Relaxed structures from a DFT study of the reaction CuI* → Cu* + I* on Al-terminated θ-CuAl2(001) precovered with 6.8 CH3 per nm²

They can include metastable forms and reference structures, such as a clean host or a free molecule. Learned potentials proposed many of the starting structures, and made any amorphous part.

A slab (Al64C10Cu24H30), relaxed in rev-vdW-DF2 with the first 48 atoms held:
128
Lattice="12.0884 0 0 0 12.0884 0 0 0 22.5" pbc="T T F"
Al 3.979 0.957 6
Al 10.023 0.957 6
Al 0.957 2.065 6
Al 7.001 2.065 6
Al 5.088 3.979 6
Al 11.132 3.979 6
Al 2.065 5.088 6
Al 8.11 5.088 6
Al 3.979 7.001 6
Al 10.023 7.001 6
Al 0.957 8.11 6
Al 7.001 8.11 6
Al 5.088 10.023 6
Al 11.132 10.023 6
Al 2.065 11.132 6
Al 8.11 11.132 6
Cu 0 0 7.218
Cu 6.044 0 7.218
Cu 3.022 3.022 7.218
Cu 9.066 3.022 7.218
Cu 0 6.044 7.218
Cu 6.044 6.044 7.218
Cu 3.022 9.066 7.218
Cu 9.066 9.066 7.218
Al 2.065 0.957 8.435
Al 8.11 0.957 8.435
Al 5.088 2.065 8.435
Al 11.132 2.065 8.435
Al 0.957 3.979 8.435
Al 7.001 3.979 8.435
Al 3.979 5.088 8.435
Al 10.023 5.088 8.435
Al 2.065 7.001 8.435
Al 8.11 7.001 8.435
Al 5.088 8.11 8.435
Al 11.132 8.11 8.435
Al 0.957 10.023 8.435
Al 7.001 10.023 8.435
Al 3.979 11.132 8.435
Al 10.023 11.132 8.435
Cu 0 0 9.653
Cu 6.044 0 9.653
Cu 3.022 3.022 9.653
Cu 9.066 3.022 9.653
Cu 0 6.044 9.653
Cu 6.044 6.044 9.653
Cu 3.022 9.066 9.653
Cu 9.066 9.066 9.653
Al 3.957 0.909 10.728
Al 7.019 2.045 10.802
Al 5.137 3.978 10.754
Al 2.09 5.135 10.787
Al 8.065 5.069 10.846
Al 9.982 6.977 10.766
Al 7.004 8.127 10.814
Al 11.169 10.011 10.762
Al 8.146 11.168 10.831
Al 10.012 0.955 10.868
Al 0.925 2.09 10.884
Al 11.105 3.981 10.909
Al 4.016 7.084 10.881
Al 1.016 8.085 10.864
Al 5.044 10.054 10.873
Al 2.034 11.084 10.868
Cu 6.064 0.028 12.118
Cu 2.996 3.076 12.08
Cu 9.087 9.102 12.089
Cu 0.02 12.082 12.135
Cu 8.98 3.044 12.164
Cu 0.043 6.016 12.169
Cu 6.1 6.134 12.164
Cu 3.028 9.092 12.25
Al 3.916 5.293 12.944
Al 11.316 8.252 12.945
Al 6.855 9.879 12.942
Al 2.377 0.809 12.954
Al 5.13 2.294 12.957
Al 9.831 5.35 12.998
Al 11.057 2.023 13.155
Al 10.43 10.771 13.431
Al 7.595 1.459 13.545
Al 1.435 4.412 13.533
Al 7.128 4.308 13.574
Al 1.877 7.24 13.601
Al 7.999 7.318 13.591
Al 4.942 7.963 13.596
Al 1.204 10.298 13.607
Al 4.272 11.002 13.608
C 11.083 2.296 15.113
H 11.003 3.355 15.4
C 9.957 10.832 15.358
C 7.582 1.175 15.514
H 10.176 1.79 15.474
C 1.66 3.959 15.464
C 1.392 7.315 15.549
C 8.267 7.725 15.534
H 8.889 10.629 15.505
H 11.947 1.852 15.623
H 1.758 2.872 15.596
C 7.027 4.471 15.566
C 4.734 7.591 15.556
C 1.252 10.785 15.555
C 4.733 11.046 15.558
H 0.333 7.038 15.686
H 9.352 7.873 15.67
H 5.82 10.993 15.714
H 0.981 11.847 15.672
H 7.886 0.172 15.827
H 6.542 1.325 15.842
H 2.609 4.417 15.787
H 4.614 6.519 15.774
H 10.508 10.009 15.838
H 6.543 5.414 15.85
H 7.762 8.642 15.873
H 10.225 11.765 15.87
H 8.208 1.909 16.04
H 6.417 3.646 15.962
H 3.865 8.115 15.976
H 1.545 8.305 15.996
H 2.236 10.636 16.016
H 4.378 12.003 15.977
H 0.861 4.326 16.123
H 8.015 4.429 16.05
H 2.003 6.596 16.113
H 5.63 7.948 16.085
H 0.518 10.194 16.12
H 4.275 10.232 16.134
H 7.959 6.898 16.186
